crystal; symmetry; system; method; remark; result; experiment
Cs2HF; R-3m; ε_[0001] = +1.2%, uniaxial; GGA-PBEsol; -; calculated E_gap 2.99 eV; -
vacancy-ordered double perovskite cesium hexaiodostannate(IV); -; ε_[001] = +2%, uniaxial; GGA-PBEsol; -; "E_strain 0.312 meV per atom; longitudinal stress in uniaxial tension (+) or compression (−) 0.162 GPa"; -
diamond-cubic Ge; Fd-3m; -; PW91; -; average DOS within approximately ±0.2 eV of the Fermi level 0.015 states/eV per atom; -
La3Ru8B6; Fmmm; under +5.4% shear between [100] and [001]; BLYP; -; average DOS within approximately ±0.4 eV of the Fermi level 0.657 states/eV per atom; -
Ba3In2O6; I4/mmm; +2.4% uniaxial strain along [001]; HSE06; -; calculated smallest direct gap 2.966 eV; -
InGaAl2O6; R3; -; GGA-PBE; -; mean atomic volume 10.1 A^3/atom; -
wurtzite InN; P63mc; -; GGA-PBEsol; -; "calculated density 6.900 g/cc; average distance from each atom to its closest neighbor 2.157 Å; a-axis lattice constant 3.539 Å; cell parameter along the c axis 5.717 Å; mean N-site bond distance (CN = 4) 2.159 Å"; density 6.88 g/cm³, a = 3.533, c = 5.693 Å (hexagonal)
Y3AlO6; Cm; +2.4% biaxial strain in the (001) plane, other dimensions held; GGA-PBE; -; calculated E_gap 3.72 eV; -
ZrWFe2Si2; Pm; -; GGA-PBE; -; mean atomic volume 13.8 A^3/atom; -
aluminium niobate; P-4m2; -; HSE03; -; calculated E_gap 3.26 eV; -
Au2BiScO4; P-3m1; (0001) biaxial strain, ε∥ = +1.5%, ε⊥ = 0; GGA-PBEsol; -; "E_strain 4.194 meV per atom; average in-plane stress (σxx + σyy)/2 (tensile > 0) 2.970 GPa"; -
ordered In0.5Al0.5P0.5As0.5; Pmm2; -; GGA-PBEsol; -; mean atomic volume 24.0 A^3/atom; -
ordered GaSe0.5S0.5; P63mc; biaxially strained by -1% in the (0001) plane; r2SCAN+D3(BJ); -; me* 0.49 m_e; -
RuPdPtNi; Pmmm; same cell size and shape as RuCoPtNi; vdW-DF-cx; -; magnetization M 0.00 μ_B/atom; -
ordered CdSnS0.5Se1.5; R3m; -; LDA; without LO-TO splitting; highest Γ-point phonon frequency 207 cm-1; -
TaMoS4; P-6m2; -2.4% biaxial strain in the (0001) plane; PBE+D3(BJ); -; "average DOS within approximately ±0.2 eV of the Fermi level 0.384 states/eV per atom; E_strain 19.33 meV per atom; average in-plane stress (σxx + σyy)/2 (tensile > 0) -7.145 GPa"; -
AlBNP; P-6m2; -; GGA-PBEsol; doubtful: the gap is so narrow that the bands may be crossed or inverted; calculated E_gap 0.10 eV; -
HfMn3Fe3SiGe5; P2; +1.6% biaxial strain in the (100) plane, other dimensions held; GGA-PBEsol; -; "average distance from each atom to its closest neighbor 2.509 Å; shortest Ge–neighbor distance in the first coordination shell 2.469 Å; maximum distance from Ge to its first-shell neighbors 3.173 Å"; -
LiAg3Cl4; C2/m; (001) biaxial strain, ε∥ = +3%, ε⊥ = 0; GGA-PBE; -; "E_strain 6.653 meV per atom; average in-plane stress (σxx + σyy)/2 (tensile > 0) 2.012 GPa"; -
ordered Ta0.5Nb0.5WS4; P1; biaxially strained by -2% in the (100) plane; r2SCAN+D3(BJ); -; mean atomic volume 18.0 A^3/atom; -
CrMnSe2; P4/mmm; -; GGA-PBE; -; mean atomic volume 19.3 A^3/atom; -
Au3Pd2Cu2Al2; P3m1; +1.5% uniaxial strain along [0001]; EAM (force field); -; mean atomic volume 15.7 A^3/atom; -
ordered Hf0.5Zr0.25Ti0.25O2; I-4; biaxially strained by +1.2% in the (100) plane; CHGNet 0.3.0+D3(BJ) (machine-learned potential); -; mean atomic volume 11.1 A^3/atom; -
ZnAuGaO4; R3m; -; MACE-MPA-0 (machine-learned potential); -; formation energy per atom -1.11 eV per atom; -